First-principles data

r2SCAN predicts that Zr2Rh2Cu2InAl in P-4m2 has a field gradient Vzz (Rh) of -1.12 ×10²¹ V/m², a field gradient's asymmetry (Rh) of 0.35, a field gradient Vzz (Cu) of 0.77 ×10²¹ V/m², a field gradient's asymmetry (Cu) of 0.18, a quadrupole coupling size (Cu) of 4.08 MHz and a highest NQR line (Cu) of 2.05 MHz.